cubic NiAl in Pm-3m, no. 221 (in shear on (112) along [11-1], other stresses relaxed) was studied in r2SCAN meta-GGA (remark: past the first instability in r2SCAN), where its length of the most stretched Ni–Al bond at 35% shear strain equals 2.945 Å.